First-principles data

According to PET-OMat-S (machine-learned potential), Mn3TeO6 (space group R-3) (ε_biax = -2.25% in the (11-20) plane, all other strains zero) (remark: not the ground state) has an elastic strain energy of 11.38 meV atom⁻¹ and a mean biaxial stress (tension positive) of -6.725 GPa. At the PET-OMat-S (machine-learned potential) level, Ba3C (space group P63/mcm) (ε_biax = +1% in the (0001) plane, all other strains zero) shows an elastic strain energy of 0.777 meV atom⁻¹ and a mean biaxial stress (tension positive) of 0.178 GPa.